PBE predicts that cubic NaLaZr₂O₆ in Fm3̄m has an average volume per atom of 14.2 Å³/atom. SevenNet-l3i5 (machine-learned potential) gives monoclinic AuAgSn₃ in C2 (uniaxial [100] strain of +3%) an average volume per atom of 24.4 Å³/atom. PBE+D3(BJ) gives hexagonal ZrSe₂ in P6₃/mmc an average volume per atom of 24.4 Å³/atom. GFN1-xTB (tight binding) gives trigonal ordered In₀.₅Ga₀.₅N in P3m1 (38% unlike-species pairs, P3m1 ordering) an average volume per atom of 15.0 Å³/atom. PET-MAD-S 1.6 (machine-learned potential) predicts that Sr3Te2O9 in R-3c has an average volume per atom of 13.7 Å³/atom. PET-OMAD-S (machine-learned potential) predicts that hexagonal TiSiC₂ in P6₃mc has an average volume per atom of 11.6 Å³/atom. PET-OMat-S (machine-learned potential) predicts that orthorhombic ordered Sn₀.₂₅Ge₀.₇₅S₀.₂₅Se₀.₇₅ in Pmm2 has an average volume per atom of 24.2 Å³/atom. GFN1-xTB (tight binding) gives trigonal Mo₃ReS₄Se₄ in P3m1 (under biaxial strain of +1% in the (0001) plane) (remark: doubtful: it relaxed to a cell whose proportions differ from the given one's by over 8%) an average volume per atom of 19.0 Å³/atom.